Simulation summary

crystal & symmetry & theory & heat of formation [eV per atom] \\
\hline
NaMoSbO₄F₂ & No. 113 & r2SCAN+rVV10 & -2.25 \\
YTc₄Si₂ & No. 65 & DFT (PBEsol) & -0.55 \\
TcAlGe & No. 129 & DFT (r2SCAN) & -0.42 \\
BaSrScGaO₅ & No. 5 & DFT (r2SCAN) & -3.05 \\
FeZrTe & No. 216 & DFT (PBEsol) & -0.62 \\
BeTeO₄ & No. 82 & DFT (r2SCAN) & -1.48 \\
GaTeI & No. 156 & HSE06+D3 & -0.46 \\
Mn₂TiO₆ & No. 8 & r2SCAN+U & -2.30 \\